Computed values

crystal & system & functional & remark & result \\
\hline
CHCHCCHCH(a) → CHCHCCHC(a) + H(a) on the Al-terminated (100) face of NiAl & - & rev-vdW-DF2 & - & C-H distance in the transition state (breaking bond) 1.65 Å; magnitude of the transition state's imaginary frequency (rigid slab) 927 cm-1; net Bader charge on the adsorbate in the transition state -3.85 e; zero-point correction to the forward barrier -0.16 eV \\
clean β2(2×4) reconstruction of InAs(001) & reaction Ga(CH3)3(g) → Ga(CH3)2* + CH3* (dissociative adsorption; Ga(CH3)2 goes to the As atom and CH3 to the In atom) at a threefold atom at the trench's edge and the dimer atom that it bears (bare In and bare As), cell cross-section 2.96 nm² parallel to the surface & HSE06-D3(BJ)//r2SCAN+rVV10 & r2SCAN+rVV10 missed its lab check on barriers & activation barrier (from the adsorbed state) 0.00 eV; transition-state energy (relative to the separated reactants) -0.92 eV; reverse barrier 0.46 eV; overall barrier (largest rise from any state to a later one) 0.00 eV \\